InGaZnO4 in a low-density amorphous state at 4.75 g/cm³, O atom (bonded to 2 In and 1 Ga; 3.62 Å from the defect) at interstitial H (charge -1; as a hydroxyl; nearest metals Zn at 2.4 Å, In at 2.7 Å, In at 2.8 Å, Zn at 2.9 Å and In at 2.9 Å)
functional: r2SCAN meta-GGA
remark: such values missed their lab check; a learned potential made the glass; metals trap two of the electrons, and in HSE06 such forms are almost never as stable as charge +1; includes a lasting rearrangement of the glass
nuclear quadrupole coupling constant C_Q of ¹⁷O: 4.76 MHz
asymmetry parameter η of the electric field gradient tensor: 0.58